{"formula": "SrAgAs", "sg": "P63/mmc", "xc": "r²SCAN", "electronic dielectric permittivity εel (r2SCAN meta-GGA)": 15.99}
{"formula": "scheelite-type RbReO₄", "xc": "optB86b-vdW", "enthalpy of formation [eV per atom]": -2.03, "measured": "formation enthalpy -1102.9 kJ/mol (298 K)"}
{"formula": "Br1 La1 O3 Ti1", "sg": "No. 12", "xc": "r2SCANh", "enthalpy of formation [eV per atom]": -3.33}
{"formula": "mercury iron selenide (Hg₃FeSe₄)", "sg": "No. 160", "xc": "r²SCAN", "volumetric mass density [g/cc]": 7.29, "decomposition energy (negative if stable) [meV per atom]": 58, "E_coh [eV per atom]": 2.26, "Fermi-level density of states [per eV per atom]": 0.04}